Calculated properties

r²SCAN run on Pt3Co3Ni4 (space group P3m1), on the lattice of Fe3Co3Ni4 finished: N(E) within ~0.2 eV of EF = 1.086 states/eV per atom, spin polarization near the Fermi level = -72.30 %, maximum spin magnetic moment on a single atom = 1.803 Bohr magnetons
AM05 run on NpAu2Ge2 (space group I4/mmm, tetragonal) (remark: not the ground state) finished: N(E) within ~0.2 eV of EF = 2.225 states/eV per atom, spin polarization near the Fermi level = 88.37 %, maximum spin magnetic moment on a single atom = 3.882 Bohr magnetons